Relaxed structures from a DFT study of Si at the Σ5 (001) twist grain boundary in fcc Al

They can include metastable forms and reference structures, such as a clean host or a free molecule. Learned potentials proposed many of the starting structures, and made any amorphous part.

A slab (Al149Si), relaxed in r2SCAN with the first 20 atoms held:
150
Lattice="6.3161 6.3161 0 -6.3161 6.3161 0 0 0 41.18" pbc="T T F"
Al 0.295 2.348 18.391
Al -2.271 3.536 18.391
Al -4.74 4.817 18.391
Al 1.576 4.817 18.391
Al -3.552 7.383 18.391
Al 2.764 7.383 18.391
Al 0.295 8.664 18.391
Al -2.271 9.852 18.391
Al -0.988 6.1 18.682
Al 5.328 6.1 18.682
Al 2.17 2.942 20.535
Al 2.17 9.258 20.535
Al -0.396 1.661 20.818
Al -1.58 4.224 20.818
Al -5.428 5.508 20.818
Al 0.888 5.508 20.818
Al -2.864 6.692 20.818
Al 3.452 6.692 20.818
Al -0.396 7.976 20.818
Al -1.58 10.54 20.818
Al 0.275 2.312 6.445
Al -2.257 3.576 6.45
Al 1.544 4.844 6.453
Al -0.965 6.143 6.452
Al 5.325 6.092 6.455
Al -3.508 7.363 6.453
Al 2.756 7.388 6.452
Al -2.205 9.867 6.45
Al 1.517 11.111 6.452
Si 0.275 8.628 6.649
Al -1.622 1.674 8.463
Al 2.173 2.949 8.463
Al -0.362 4.209 8.465
Al -2.882 5.47 8.466
Al 3.434 5.469 8.462
Al -5.402 6.728 8.466
Al 0.907 6.731 8.492
Al -1.62 7.997 8.492
Al 2.171 9.258 8.492
Al -0.354 10.521 8.492
Al 0.276 2.312 10.468
Al -2.246 3.572 10.478
Al -4.774 4.836 10.473
Al 1.54 4.831 10.478
Al -0.99 6.1 10.473
Al 5.328 6.106 10.477
Al -3.519 7.365 10.477
Al 2.8 7.364 10.476
Al 0.276 8.628 10.496
Al -2.25 9.89 10.477
Al -1.621 1.678 12.477
Al 2.168 2.944 12.478
Al -0.354 4.203 12.481
Al -2.881 5.465 12.48
Al 3.435 5.465 12.475
Al -5.407 6.74 12.478
Al 0.906 6.733 12.477
Al -1.625 7.996 12.479
Al 2.172 9.258 12.479
Al -0.352 10.525 12.48
Al 0.266 2.316 14.474
Al -2.241 3.569 14.474
Al -4.772 4.847 14.476
Al 1.544 4.846 14.479
Al -0.988 6.1 14.472
Al 5.328 6.101 14.475
Al -3.519 7.354 14.476
Al 2.798 7.354 14.479
Al 0.266 8.632 14.476
Al -2.243 9.885 14.477
Al 2.169 2.942 16.406
Al 2.17 9.259 16.405
Al -1.612 1.651 16.483
Al -0.364 4.234 16.485
Al -2.856 5.476 16.485
Al 3.459 5.475 16.482
Al -5.435 6.725 16.484
Al 0.881 6.725 16.481
Al -1.613 7.966 16.482
Al -0.362 10.549 16.482
Al -2.278 2.315 22.734
Al 0.301 3.569 22.734
Al -3.52 4.81 22.734
Al 2.797 4.81 22.734
Al -4.773 7.39 22.734
Al 1.543 7.39 22.734
Al -2.278 8.631 22.734
Al 0.302 9.885 22.734
Al -0.989 6.1 22.811
Al 5.328 6.1 22.811
Al -0.362 1.688 24.745
Al 2.17 2.942 24.747
Al -1.615 4.196 24.745
Al -5.4 5.474 24.746
Al 0.916 5.473 24.745
Al -2.892 6.727 24.745
Al 3.424 6.727 24.745
Al -0.362 8.004 24.744
Al 2.17 9.258 24.747
Al -1.614 10.512 24.744
Al -2.252 2.305 26.749
Al 0.276 3.578 26.749
Al -3.51 4.836 26.748
Al 2.807 4.836 26.747
Al -0.988 6.1 26.744
Al 5.328 6.1 26.744
Al -4.783 7.364 26.748
Al 1.534 7.364 26.748
Al -2.252 8.622 26.748
Al 0.276 9.895 26.749
Al -0.358 1.678 28.734
Al 2.17 2.942 28.736
Al -1.618 4.206 28.735
Al -5.409 5.471 28.735
Al 0.908 5.47 28.735
Al -2.884 6.73 28.735
Al 3.433 6.73 28.735
Al -0.358 7.994 28.734
Al 2.17 9.258 28.736
Al -1.618 10.522 28.735
Al -2.252 2.311 30.742
Al 0.276 3.573 30.743
Al -3.514 4.838 30.742
Al 2.802 4.838 30.742
Al -0.988 6.1 30.742
Al 5.328 6.1 30.742
Al -4.779 7.362 30.742
Al 1.538 7.362 30.742
Al -2.252 8.627 30.742
Al 0.276 9.89 30.742
Al -0.356 1.678 32.747
Al 2.17 2.942 32.746
Al -1.62 4.205 32.747
Al -5.409 5.468 32.747
Al 0.907 5.468 32.747
Al -2.883 6.732 32.747
Al 3.433 6.732 32.747
Al -0.356 7.995 32.747
Al 2.17 9.258 32.746
Al -1.62 10.522 32.747
Al -2.251 2.307 34.764
Al 0.274 3.577 34.763
Al -3.515 4.836 34.764
Al 2.802 4.836 34.764
Al -0.988 6.1 34.767
Al 5.328 6.099 34.767
Al -4.778 7.364 34.763
Al 1.538 7.364 34.764
Al -2.251 8.624 34.764
Al 0.274 9.892 34.765

A slab (Al149Si), relaxed in r2SCAN with the first 20 atoms held:
150
Lattice="6.3161 6.3161 0 -6.3161 6.3161 0 0 0 41.18" pbc="T T F"
Al 0.295 2.348 18.391
Al -2.271 3.536 18.391
Al -4.74 4.817 18.391
Al 1.576 4.817 18.391
Al -3.552 7.383 18.391
Al 2.764 7.383 18.391
Al 0.295 8.664 18.391
Al -2.271 9.852 18.391
Al -0.988 6.1 18.682
Al 5.328 6.1 18.682
Al 2.17 2.942 20.535
Al 2.17 9.258 20.535
Al -0.396 1.661 20.818
Al -1.58 4.224 20.818
Al -5.428 5.508 20.818
Al 0.888 5.508 20.818
Al -2.864 6.692 20.818
Al 3.452 6.692 20.818
Al -0.396 7.976 20.818
Al -1.58 10.54 20.818
Al 0.294 2.325 6.48
Al -2.253 3.587 6.46
Al -4.791 4.839 6.462
Al 1.552 4.814 6.485
Al -0.988 6.1 6.466
Al 5.328 6.1 6.461
Al -3.528 7.386 6.485
Al 2.815 7.361 6.463
Al 0.277 8.613 6.461
Al -2.27 9.875 6.48
Al -1.618 1.684 8.475
Si 2.17 2.942 8.51
Al -0.347 4.205 8.483
Al -2.886 5.474 8.478
Al 3.436 5.461 8.481
Al -5.412 6.739 8.481
Al 0.91 6.726 8.478
Al -1.629 7.995 8.483
Al 2.17 9.258 8.476
Al -0.358 10.516 8.475
Al 0.28 2.315 10.473
Al -2.253 3.577 10.48
Al -4.78 4.838 10.48
Al 1.542 4.83 10.47
Al -0.988 6.1 10.478
Al 5.328 6.1 10.482
Al -3.518 7.37 10.47
Al 2.804 7.362 10.48
Al 0.277 8.623 10.48
Al -2.256 9.886 10.473
Al -1.621 1.682 12.478
Al 2.17 2.942 12.474
Al -0.353 4.207 12.479
Al -2.885 5.467 12.478
Al 3.436 5.465 12.473
Al -5.412 6.735 12.473
Al 0.908 6.733 12.478
Al -1.623 7.994 12.479
Al 2.17 9.258 12.481
Al -0.355 10.518 12.479
Al 0.266 2.315 14.473
Al -2.242 3.568 14.477
Al -4.773 4.847 14.479
Al 1.543 4.845 14.475
Al -0.988 6.1 14.474
Al 5.328 6.1 14.472
Al -3.519 7.355 14.475
Al 2.797 7.353 14.479
Al 0.266 8.632 14.477
Al -2.242 9.885 14.473
Al 2.17 2.942 16.404
Al 2.17 9.258 16.404
Al -1.613 1.652 16.481
Al -0.363 4.233 16.481
Al -2.857 5.476 16.482
Al 3.46 5.476 16.482
Al -5.436 6.724 16.482
Al 0.881 6.724 16.482
Al -1.614 7.967 16.481
Al -0.363 10.548 16.481
Al -2.278 2.315 22.734
Al 0.302 3.569 22.734
Al -3.52 4.81 22.734
Al 2.797 4.81 22.734
Al -4.773 7.39 22.734
Al 1.543 7.39 22.734
Al -2.278 8.631 22.734
Al 0.302 9.885 22.734
Al -0.988 6.1 22.811
Al 5.328 6.1 22.81
Al -0.362 1.688 24.744
Al 2.17 2.942 24.747
Al -1.615 4.196 24.744
Al -5.4 5.473 24.746
Al 0.916 5.473 24.745
Al -2.893 6.727 24.745
Al 3.424 6.727 24.746
Al -0.362 8.004 24.744
Al 2.17 9.258 24.747
Al -1.615 10.512 24.744
Al -2.253 2.306 26.748
Al 0.276 3.578 26.749
Al -3.51 4.836 26.748
Al 2.806 4.836 26.748
Al -0.988 6.1 26.743
Al 5.328 6.1 26.744
Al -4.783 7.364 26.748
Al 1.534 7.364 26.748
Al -2.252 8.622 26.749
Al 0.276 9.894 26.748
Al -0.358 1.678 28.734
Al 2.17 2.942 28.737
Al -1.618 4.206 28.735
Al -5.409 5.47 28.735
Al 0.907 5.471 28.735
Al -2.883 6.73 28.735
Al 3.432 6.73 28.735
Al -0.358 7.994 28.735
Al 2.17 9.258 28.737
Al -1.618 10.522 28.734
Al -2.252 2.311 30.743
Al 0.275 3.573 30.743
Al -3.514 4.838 30.743
Al 2.802 4.838 30.743
Al -0.988 6.1 30.742
Al 5.328 6.1 30.742
Al -4.778 7.362 30.743
Al 1.538 7.362 30.743
Al -2.252 8.627 30.743
Al 0.276 9.889 30.743
Al -0.356 1.679 32.747
Al 2.17 2.942 32.746
Al -1.62 4.206 32.747
Al -5.409 5.468 32.747
Al 0.907 5.468 32.747
Al -2.883 6.732 32.747
Al 3.433 6.732 32.747
Al -0.356 7.995 32.747
Al 2.17 9.258 32.747
Al -1.62 10.521 32.747
Al -2.25 2.308 34.764
Al 0.274 3.576 34.764
Al -3.514 4.837 34.764
Al 2.801 4.836 34.763
Al -0.988 6.1 34.768
Al 5.328 6.1 34.767
Al -4.778 7.364 34.763
Al 1.538 7.364 34.764
Al -2.25 8.624 34.764
Al 0.273 9.892 34.764
